Calculated properties

crystal & theory & remark & thermochemical threshold energy at 0 K [eV] \\
\hline
the gas-phase dissociative ionization e⁻ + NbS2 → NbS + S⁺ + 2 e⁻ & CCSD(T)//ωB97X-D3(BJ) & not checked against measurements; a large triples correction & 15.32 \\
gas-phase negative ion formation via e⁻ + SiH$_2$ClBr → SiH$_2$Cl⁻ + Br & CCSD(T)//ωB97X-D3(BJ) & not checked against measurements & 2.11 \\
gas-phase negative ion formation via e⁻ + Mg(CF$_3$)Cl → Mg(CF$_3$)⁻ + Cl & B2GP-PLYP-D3(BJ)//ωB97X-D3(BJ) & not checked against measurements & 3.16 \\
gas-phase dissociative ionization e⁻ + NiCl2(NMe3) → NiCl2 + NMe3⁺ + 2 e⁻ & B2GP-PLYP-D3(BJ)//ωB97X-D3(BJ) & not checked against measurements & 9.19 \\